Calculated properties

formula & space group & functional & result \\
\hline
Sr$_{6}$Al$_{7}$O$_{16}$F & I$\bar{4}$2d, tetragonal & r²SCAN & bulk over shear modulus 2.06; longitudinal sound speed 7.05 km/s; transverse sound speed 3.83 km/s; mean sound speed 4.27 km/s; Debye temperature 509 K; minimum lattice thermal conductivity 1.3 W/(m K) \\
PaN & Fm-3m & r²SCAN & reflectance (450 nm) 26 %; reflectance (550 nm) 48 %; reflectance (633 nm) 60 %; reflectance (650 nm) 61 % \\